## third intermediate in the aqueous cleavage of the Si-O bond of Si(NH2)3-OSiH3 (a cluster model of silicon oxynitride) by HF with H3O⁺, 3 further explicit waters, etchant at 1 mol/L, its parts already together, associative path; at this point: adduct
ωB97M-V/SMD//B3LYP-D4 results
Si-O Wiberg bond order (bond to the leaving group): 0.60
intrinsic atomic orbital charge on the central Si: 1.80 e
intrinsic atomic orbital charge on the leaving O: -1.03 e
Si-F Wiberg bond order (new bond): 0.49

## fourth transition state in the aqueous cleavage of the Si-O bond of Si(OSiH3)F2-OSiH3 (a cluster model of SiO2) by HO2⁻ (keeping its O-O bond), 3 further explicit waters, etchant at 1 mol/L, associative path; at this point: Si-O breaks
ωB97M-V/SMD//B3LYP-D4 results
Si-O Wiberg bond order (bond to the leaving group): 0.14
intrinsic atomic orbital charge on the central Si: 1.91 e
intrinsic atomic orbital charge on the leaving O: -0.88 e

## third transition state in the aqueous cleavage of the Si-O bond of SiF3-OGe(OH)3 (a cluster model of SiGe's oxide) by H3PO4, 3 further explicit waters, etchant at 1 mol/L, associative path; at this point: H transfer
ωB97M-V/SMD//B3LYP-D4 results
Si-O Wiberg bond order (bond to the leaving group): 0.47
intrinsic atomic orbital charge on the central Si: 1.96 e
intrinsic atomic orbital charge on the leaving O: -0.87 e

## the intermediate in the aqueous cleavage of the Si-O bond of Si(OH)-O at a corner of the cube Si8O12, whose other corners bear H (a cluster model of SiO2) by HF, 3 further explicit waters, etchant at 1 mol/L, associative path; at this point: adduct
ωB97M-V/SMD//B3LYP-D4 results
Si-O Wiberg bond order (bond to the leaving group): 0.66
intrinsic atomic orbital charge on the central Si: 1.89 e
intrinsic atomic orbital charge on the leaving O: -1.00 e
Si-F Wiberg bond order (new bond): 0.35

## the second intermediate in the aqueous cleavage of the Si-O bond of SiF3-OAs(OH)2 (a cluster model of arsenic-doped oxide) by OH⁻, 3 further explicit waters, etchant at 1 mol/L, associative path; at this point: adduct
ωB97M-V/SMD//B3LYP-D4 results
Si-O Wiberg bond order (bond to the leaving group): 0.57
intrinsic atomic orbital charge on the central Si: 1.92 e
intrinsic atomic orbital charge on the leaving O: -0.96 e

## fourth transition state in the aqueous cleavage of the Si-O bond of Si(CH(CH3)2)(OH)2-OSiH3 (a cluster model of a low-k film or a silane's monolayer) by HF with H3O⁺, 3 further explicit waters, etchant at 1 mol/L, its parts already together, associative path; at this point: Si-O breaks
ωB97M-V/SMD//B3LYP-D4 results
Si-O Wiberg bond order (bond to the leaving group): 0.19
intrinsic atomic orbital charge on the central Si: 1.83 e
intrinsic atomic orbital charge on the leaving O: -0.86 e

## the first intermediate in the aqueous cleavage of the Si-O bond of Si(OSiH3)F2-OSiH3 (a cluster model of SiO2) by water (helped by H2PO4⁻), 3 further explicit waters, etchant at 1 mol/L, associative path; at this point: adduct
ωB97M-V/SMD//B3LYP-D4 results
Si-O Wiberg bond order (bond to the leaving group): 0.72
intrinsic atomic orbital charge on the central Si: 1.96 e
intrinsic atomic orbital charge on the leaving O: -1.01 e

## second transition state in the aqueous cleavage of the Si-O bond of Si(NH2)3-OSiH3 (a cluster model of silicon oxynitride) by water (helped by H3PO4), 3 further explicit waters, etchant at 1 mol/L, associative path; at this point: H transfer
ωB97M-V/SMD//B3LYP-D4 results
Si-O Wiberg bond order (bond to the leaving group): 0.60
intrinsic atomic orbital charge on the central Si: 1.78 e
intrinsic atomic orbital charge on the leaving O: -1.03 e

## first transition state in the aqueous cleavage of the Si-O bond of SiH3-OSiH3 (a cluster model of hydrogen silsesquioxane) by HF with H3O⁺, 3 further explicit waters, etchant at 1 mol/L, its parts already together, associative path; at this point: Si-F forms and 2 H transfers
ωB97M-V/SMD//B3LYP-D4 results
Si-O Wiberg bond order (bond to the leaving group): 0.54
intrinsic atomic orbital charge on the central Si: 1.00 e
intrinsic atomic orbital charge on the leaving O: -0.99 e
Si-F Wiberg bond order (forming bond): 0.25

## the second intermediate in the aqueous cleavage of the Si-O bond of SiF3-OSiH3 (a cluster model of SiO2) by H2PO4⁻, 3 further explicit waters, etchant at 1 mol/L, associative path; at this point: adduct
ωB97M-V/SMD//B3LYP-D4 results
Si-O Wiberg bond order (bond to the leaving group): 0.54
intrinsic atomic orbital charge on the central Si: 1.94 e
intrinsic atomic orbital charge on the leaving O: -1.01 e

## first intermediate in the aqueous cleavage of the Si-O bond of Si(OH)-O at a corner of the prism Si6O9, on the edge between its two triangles, whose other corners bear H (a cluster model of SiO2) by HF, 3 further explicit waters, etchant at 1 mol/L, associative path; at this point: adduct
ωB97M-V/SMD//B3LYP-D4 results
Si-O Wiberg bond order (bond to the leaving group): 0.64
intrinsic atomic orbital charge on the central Si: 1.91 e
intrinsic atomic orbital charge on the leaving O: -1.01 e
Si-F Wiberg bond order (new bond): 0.50

## first intermediate in the aqueous cleavage of the Si-O bond of Si(OSiH3)(OH)F-OSiH3 (a cluster model of SiO2) by water (helped by H3PO4), 3 further explicit waters, etchant at 1 mol/L, associative path; at this point: adduct
ωB97M-V/SMD//B3LYP-D4 results
Si-O Wiberg bond order (bond to the leaving group): 0.69
intrinsic atomic orbital charge on the central Si: 1.92 e
intrinsic atomic orbital charge on the leaving O: -1.02 e

## first transition state in the aqueous cleavage of the Si-O bond of Si(OH)3-OZr(OH)3 (a cluster model of a silicate of Zr) by H3PO4, 3 further explicit waters, etchant at 1 mol/L, associative path; at this point: Si-O forms
ωB97M-V/SMD//B3LYP-D4 results
Si-O Wiberg bond order (bond to the leaving group): 0.62
intrinsic atomic orbital charge on the central Si: 1.89 e
intrinsic atomic orbital charge on the leaving O: -0.86 e
Si-O Wiberg bond order (forming bond): 0.27

## first intermediate in the aqueous cleavage of the Si-O bond of Si(OSiH3)2F-OSiH3 (a cluster model of SiO2) by water (helped by NH4⁺), 3 further explicit waters, etchant at 1 mol/L, associative path; at this point: adduct
ωB97M-V/SMD//B3LYP-D4 results
Si-O Wiberg bond order (bond to the leaving group): 0.70
intrinsic atomic orbital charge on the central Si: 1.91 e
intrinsic atomic orbital charge on the leaving O: -1.02 e

## second transition state in the aqueous cleavage of the Si-O bond of Si(OH)2F-OSiH3 (a cluster model of SiO2) by HF with acetic acid, 3 further explicit waters, etchant at 1 mol/L, its parts already together, associative path; at this point: H transfer
ωB97M-V/SMD//B3LYP-D4 results
Si-O Wiberg bond order (bond to the leaving group): 0.44
intrinsic atomic orbital charge on the central Si: 1.97 e
intrinsic atomic orbital charge on the leaving O: -0.92 e

## the second transition state in the aqueous cleavage of the Si-O bond of Si(OH)3-OSi(OH)3 (a cluster model of SiO2) by OH⁻, no further explicit waters, etchant at 1 mol/L, associative path; at this point: Si-O breaks
ωB97M-V/SMD//B3LYP-D4 results
Si-O Wiberg bond order (bond to the leaving group): 0.24
intrinsic atomic orbital charge on the central Si: 1.89 e
intrinsic atomic orbital charge on the leaving O: -1.10 e

## intermediate in the aqueous cleavage of the Si-O bond of Si(OH)2(O⁻)-OSiH3 (a cluster model of SiO2 in an alkali) by HF, 3 further explicit waters, etchant at 1 mol/L, associative path; at this point: adduct
ωB97M-V/SMD//B3LYP-D4 results
Si-O Wiberg bond order (bond to the leaving group): 0.54
intrinsic atomic orbital charge on the central Si: 1.90 e
intrinsic atomic orbital charge on the leaving O: -1.02 e
Si-F Wiberg bond order (new bond): 0.46

## the second transition state in the aqueous cleavage of the Si-O bond of Si(OH)-O at a corner of the prism Si6O9, on the edge between its two triangles, whose other corners bear H (a cluster model of SiO2) by water (helped by H3PO4), 3 further explicit waters, etchant at 1 mol/L, associative path; at this point: 2 H transfers
ωB97M-V/SMD//B3LYP-D4 results
Si-O Wiberg bond order (bond to the leaving group): 0.63
intrinsic atomic orbital charge on the central Si: 1.87 e
intrinsic atomic orbital charge on the leaving O: -1.00 e

## fourth transition state in the aqueous cleavage of the Si-O bond of Si(OSiH3)2F-OSiH3 (a cluster model of SiO2) by F⁻, 3 further explicit waters, etchant at 1 mol/L, associative path; at this point: Si-O breaks
ωB97M-V/SMD//B3LYP-D4 results
Si-O Wiberg bond order (bond to the leaving group): 0.19
intrinsic atomic orbital charge on the central Si: 1.90 e
intrinsic atomic orbital charge on the leaving O: -0.86 e

## second transition state in the aqueous cleavage of the Si-O bond of Si(OH)2F-OH by HF2⁻, 3 further explicit waters, etchant at 1 mol/L, associative path; at this point: 2 H transfers
ωB97M-V/SMD//B3LYP-D4 results
Si-O Wiberg bond order (bond to the leaving group): 0.58
intrinsic atomic orbital charge on the central Si: 1.97 e
intrinsic atomic orbital charge on the leaving O: -0.78 e

## second transition state in the aqueous cleavage of the Si-O bond of Si(OH)F2-OSiH3 (a cluster model of SiO2) by water (helped by ethylenediamine), 3 further explicit waters, etchant at 1 mol/L, associative path; at this point: Si-O breaks
ωB97M-V/SMD//B3LYP-D4 results
Si-O Wiberg bond order (bond to the leaving group): 0.23
intrinsic atomic orbital charge on the central Si: 1.94 e
intrinsic atomic orbital charge on the leaving O: -1.05 e

## transition state 2 of the Si(OH)<sub>3</sub>-OSiH<sub>3</sub> + HF<sub>2</sub>⁻ reaction in aqueous solution (Si–O scission, cluster model of SiO<sub>2</sub>), 4 further explicit waters, etchant at 1 mol/L, associative path; at this point: Si-O breaks and H transfer
ωB97M-V/SMD//B3LYP-D4 results
Si-O Wiberg bond order (bond to the leaving group): 0.25
intrinsic atomic orbital charge on the central Si: 1.93 e
intrinsic atomic orbital charge on the leaving O: -0.91 e

## second intermediate in the aqueous cleavage of the Si-O bond of Si(OSiH3)F2-OSiH3 (a cluster model of SiO2) by water (helped by H2SO4), 3 further explicit waters, etchant at 1 mol/L, its parts already together, associative path; at this point: adduct
ωB97M-V/SMD//B3LYP-D4 results
Si-O Wiberg bond order (bond to the leaving group): 0.39
intrinsic atomic orbital charge on the central Si: 1.98 e
intrinsic atomic orbital charge on the leaving O: -0.83 e

## the second transition state in the aqueous cleavage of the Si-O bond of Si(OH)F2-OSiH3 (a cluster model of SiO2) by water (helped by H2PO4⁻), 3 further explicit waters, etchant at 1 mol/L, associative path; at this point: H transfer
ωB97M-V/SMD//B3LYP-D4 results
Si-O Wiberg bond order (bond to the leaving group): 0.65
intrinsic atomic orbital charge on the central Si: 1.97 e
intrinsic atomic orbital charge on the leaving O: -1.01 e